First-principles data

| Compound | Case | Functional | Remark | Result |
|---|---|---|---|---|
| substitutional N on an O site with added F near the amorphous Al$_{2}$O$_{3}$/amorphous InGaZnO$_{4}$ interface | distance from interface 1 into the amorphous InGaZnO$_{4}$: 2.5 Å | HSE06 hybrid DFT | one site in one model; includes a wider rearrangement of the stack; its depth differs with its charge; not checked against measurements | ΔE of the passivation reaction with F$_{2}$ molecules as reference, E$_{F}$ = midgap of a-InGaZnO$_{4}$ (ΔE < 0 exothermic) -2.00 eV; reaction energy for passivating the defect with HF and liberating 1/2 H$_{2}$, Fermi level at the middle of the amorphous InGaZnO$_{4}$ band gap (exothermic negative) 0.91 eV |
| Si dangling bond (backed by three O) with added F near the interface of SiO2 on Si(110) | distance from interface 2 into the amorphous SiO$_{2}$: 4.3 Å | r2SCAN meta-GGA | one site in one model; the site was built around H, so may be tight; a lower structure may be missing; not checked against measurements | passivation reaction energy referenced to molecular F$_{2}$ (E$_{F}$ at Si mid-gap, negative = exothermic) -6.02 eV; reaction energy for passivation by HF with release of 1/2 H$_{2}$ (E$_{F}$ at Si mid-gap, negative = exothermic) -3.21 eV |
| an O vacancy with added F near the interface of amorphous SiO2 on amorphous InGaZnO4 (model 2) | 2.1 Å into the amorphous InGaZnO4 from interface 2 | r2SCAN meta-GGA | one site in one model; a lower structure may be missing; not checked against measurements | ΔE of the passivation reaction with F$_{2}$ molecules as reference, E$_{F}$ = midgap of a-InGaZnO$_{4}$ (ΔE < 0 exothermic) -3.00 eV; reaction energy for passivating the defect with HF and liberating 1/2 H$_{2}$, Fermi level at the middle of the amorphous InGaZnO$_{4}$ band gap (exothermic negative) -0.18 eV |